First-principles data

Q: What does r²SCAN give for BaAgF6 [R-3m, no. 166] (remark: has imaginary modes)?
A: The most imaginary phonon frequency is -345 cm-1.

Q: What does r²SCAN+rVV10 give for BaSbTe2F [P4/nmm, no. 129] (remark: has imaginary modes)?
A: The most imaginary phonon frequency is -103 cm-1.

Q: What does r²SCAN+rVV10 give for C16H20NiO10 [P-1] (remark: has imaginary modes)?
A: The most imaginary phonon frequency is -42 cm-1, the highest phonon frequency is 3583 cm-1 and the highest longitudinal phonon frequency at gamma is 3576 cm-1.

Task: estimate the r²SCAN+rVV10 result for SrLaAuTe2S [Cmcm, no. 63] (remark: has imaginary modes).
Answer: most imaginary phonon frequency -16 cm-1 and highest phonon frequency 240 cm-1

Q: What does r²SCAN give for K2GaB5O10·4H2O [C2221, no. 20] (remark: has imaginary modes)?
A: The most imaginary phonon frequency is -94 cm-1, the highest phonon frequency is 3783 cm-1 and the highest longitudinal phonon frequency at gamma is 3783 cm-1.

Task: estimate the r²SCAN+U result for Y2MgCrO6 [P-1, no. 2] (remark: has imaginary modes).
Answer: most imaginary phonon frequency -137 cm-1, highest phonon frequency 746 cm-1 and highest longitudinal phonon frequency at gamma 736 cm-1

Q: What does r²SCAN+rVV10 give for AgAuGa2Se4 [I-4, no. 82] (remark: has imaginary modes)?
A: The most imaginary phonon frequency is -21 cm-1.

Task: estimate the r²SCAN result for tetragonal double perovskite Sr2CaWO6 (remark: has imaginary modes).
Answer: most imaginary phonon frequency -85 cm-1 and highest phonon frequency 838 cm-1

Task: estimate the r²SCAN result for Zn3GeF8 [Cm] (remark: has imaginary modes).
Answer: most imaginary phonon frequency -43 cm-1, highest phonon frequency 618 cm-1 and highest longitudinal phonon frequency at gamma 618 cm-1

Q: What does r²SCAN give for strontium sulfoaluminate [I-43m, no. 217] (remark: has imaginary modes)?
A: The most imaginary phonon frequency is -62 cm-1, the highest phonon frequency is 1155 cm-1 and the highest longitudinal phonon frequency at gamma is 1155 cm-1.

Task: estimate the r²SCAN result for BaTa2V2O11 [R-3m, no. 166] (remark: has imaginary modes).
Answer: most imaginary phonon frequency -36 cm-1, highest phonon frequency 1057 cm-1 and highest longitudinal phonon frequency at gamma 1057 cm-1

Q: What does r²SCAN give for La2BiF11 [Ibam, no. 72] (remark: has imaginary modes)?
A: The most imaginary phonon frequency is -75 cm-1, the highest phonon frequency is 572 cm-1 and the highest longitudinal phonon frequency at gamma is 567 cm-1.

Q: What does r²SCAN give for Sr2AuRhO6 [C2/m, no. 12] (remark: has imaginary modes)?
A: The most imaginary phonon frequency is -38 cm-1.

Task: estimate the r²SCAN+rVV10 result for tungsten disulfide [P-6m2, no. 187] (remark: has imaginary modes).
Answer: most imaginary phonon frequency -10 cm-1 and highest phonon frequency 442 cm-1

Q: What does r²SCAN+rVV10 give for Tl5Te2Br [I4/mcm, no. 140] (remark: has imaginary modes)?
A: The most imaginary phonon frequency is -8 cm-1.

Task: estimate the r²SCAN result for Ag2Mg(CO3)2 [C2/m, no. 12] (remark: has imaginary modes).
Answer: most imaginary phonon frequency -164 cm-1, highest phonon frequency 1594 cm-1 and highest longitudinal phonon frequency at gamma 1592 cm-1